First-principles data

At the BEEF-vdW level, trigonal Ag2Ga2STe3 in P3m1, no. 156 shows a volume of 29.6 Å³ per atom.
According to vdW-DF3-opt2, trigonal WMoSe3Te in P3m1, no. 156 has a volume of 21.6 Å³ per atom.
At the PET-OMat-S (machine-learned potential) level, Zr2AuGa in Cmmm shows a volume of 19.4 Å³ per atom.
At the HSE06+D3(BJ) level, trigonal Hf4ZrS9Te in P3m1, no. 156 shows a volume of 21.9 Å³ per atom.
According to r²SCAN, orthorhombic Sc3InN4 in Cmmm, no. 65 has a volume of 11.8 Å³ per atom.
According to r²SCAN, orthorhombic CrNb2CN2 in Immm, no. 71 has a volume of 10.4 Å³ per atom.
According to PBEsol, Sc3Pt2Mg in P4/mmm has a volume of 18.8 Å³ per atom.
According to r²SCAN, tetragonal CdPb4Te5 in I4/mmm, no. 139 has a volume of 33.6 Å³ per atom.